Calculated properties

At the ωB97X-D3(BJ) level, the SiBr3OCH3 + CH3OH → SiBr2(OCH3)2 + HBr protolysis transition state in the gas phase (singlet path) shows a breaking Si–Br bond length of 2.71 Å, an order of the breaking silicon-bromine bond from Mayer analysis of 0.55, a breaking H–O bond length of 1.03 Å, an order of the breaking hydrogen-oxygen bond from Mayer analysis of 0.73, a forming Si–O bond length of 1.80 Å and a MBO(Si···O) for the bond being formed of 0.80.
According to ωB97X-D3(BJ), the reactant complex of the gas-phase protolysis SiBr(OH)3 + H2O → Si(OH)4 + HBr (singlet) has a Si–Br distance (bond broken in the reaction) of 2.23 Å, a Mayer bond order of the Si–Br bond broken in the reaction of 1.09, a H–O distance (bond broken in the reaction) of 0.97 Å, a Mayer bond order of the H–O bond broken in the reaction of 0.98, a d(Si–O) for the bond formed by the reaction of 3.25 Å and a Mayer bond order of the new Si–O bond made by the reaction of 0.07.